DFT results

According to CCSD(T)//ωB97X-D3(BJ), gaseous Hf(NCO)2 (name: bis(isocyanato)hafnium) (remark: not checked against measurements) has a vertical ionization potential of 7.76 eV, an adiabatic ionization energy (AIE) of 7.27 eV, an electron affinity (vertical) of 1.07 eV, an adiabatic electron affinity of 1.29 eV and an anion VDE of 1.65 eV.

At the ωB97M-V//ωB97X-D3(BJ) level, gaseous W(CO)(PH3) (name: carbonyl(phosphine)tungsten) (remark: not checked against measurements) shows a vertical ionization potential of 6.58 eV and an adiabatic ionization energy (AIE) of 6.07 eV.

According to B2GP-PLYP-D3(BJ)//ωB97X-D3(BJ), gaseous Fe(C4H6)(CO) (name: (butadiene)(carbonyl)iron) (remark: not checked against measurements; spin-contaminated) has a vertical ionization potential of 7.39 eV, an electron affinity (vertical) of -0.23 eV and an anion VDE of 1.58 eV.

According to r2SCAN-D4//ωB97X-D3(BJ), gaseous SnMe2Br (name: bromodimethyltin) (remark: not checked against measurements) has a vertical ionization potential of 7.80 eV, an adiabatic ionization energy (AIE) of 6.98 eV, an electron affinity (vertical) of 1.53 eV, an adiabatic electron affinity of 2.28 eV and an anion VDE of 2.64 eV.

According to B2GP-PLYP-D3(BJ)//ωB97X-D3(BJ), gaseous Li(MeCp) (name: (methylcyclopentadienyl)lithium) (remark: not checked against measurements) has a vertical ionization potential of 7.70 eV and an adiabatic ionization energy (AIE) of 7.28 eV.

At the CCSD(T)//ωB97X-D3(BJ) level, gaseous Nb(SH)2 (name: bis(sulfanyl)niobium) (remark: not checked against measurements) shows a vertical ionization potential of 7.78 eV, an adiabatic ionization energy (AIE) of 7.33 eV and an electron affinity (vertical) of 1.25 eV.

At the CCSD(T)//ωB97X-D3(BJ) level, gaseous Al(O2CH)3 (name: tris(formato)aluminium) (remark: not checked against measurements) shows a vertical ionization potential of 12.07 eV and an adiabatic ionisation energy to the rearranged cation of 10.49 eV.

According to ωB97M-V//ωB97X-D3(BJ), gaseous BH2(OEt) (name: ethoxyborane) (remark: not checked against measurements) has a vertical ionization potential of 11.14 eV and an adiabatic ionization energy (AIE) of 10.10 eV.

According to CCSD(T)//ωB97X-D3(BJ), gaseous WS (name: tungsten monosulfide) (remark: not checked against measurements; includes a large, rough spin-orbit shift; a ground state's spin is unsure) has a vertical ionization potential of 7.54 eV and an adiabatic ionization energy (AIE) of 7.55 eV.

At the r2SCAN-D4//ωB97X-D3(BJ) level, gaseous H2NO (name: aminoxyl radical) (remark: not checked against measurements) shows a vertical ionization potential of 9.80 eV, an adiabatic ionization energy (AIE) of 9.40 eV, an adiabatic electron affinity of -0.06 eV and an anion VDE of 0.48 eV.

According to PBE0-D3(BJ)//ωB97X-D3(BJ), gaseous MoO2Et (name: ethyldioxomolybdenum) (remark: not checked against measurements) has a vertical ionization potential of 8.41 eV, an adiabatic ionization energy (AIE) of 8.24 eV, an electron affinity (vertical) of 1.17 eV, an adiabatic EA with rearrangement of the anion of 2.59 eV and a vertical electron detachment energy of the rearranged anion of 3.39 eV.

At the ωB97M-V//ωB97X-D3(BJ) level, gaseous HCl (name: hydrogen chloride) shows a vertical ionization potential of 12.68 eV.

According to PBE0-D3(BJ)//ωB97X-D3(BJ), gaseous P(SH) (name: (sulfanyl)phosphorus) (remark: not checked against measurements; a ground state's spin is unsure) has a vertical ionization potential of 8.48 eV, an adiabatic ionization energy (AIE) of 8.36 eV, an electron affinity (vertical) of 1.21 eV and an adiabatic electron affinity of 1.29 eV.

According to PBE0-D3(BJ)//ωB97X-D3(BJ), gaseous TiCpCl (name: chloro(cyclopentadienyl)titanium) (remark: not checked against measurements) has a vertical ionization potential of 6.84 eV, an adiabatic ionization energy (AIE) of 6.74 eV and an electron affinity (vertical) of 0.57 eV.

According to PBE0-D3(BJ)//ωB97X-D3(BJ), gaseous TiClBr2 (name: dibromochlorotitanium) has a vertical ionization potential of 9.00 eV.

At the B2GP-PLYP-D3(BJ)//ωB97X-D3(BJ) level, gaseous AsO2F (name: fluorodioxoarsenic) (remark: not checked against measurements) shows a vertical ionization potential of 12.90 eV, an adiabatic ionization energy (AIE) of 12.32 eV, an electron affinity (vertical) of 1.32 eV, an adiabatic electron affinity of 2.88 eV and an anion VDE of 4.48 eV.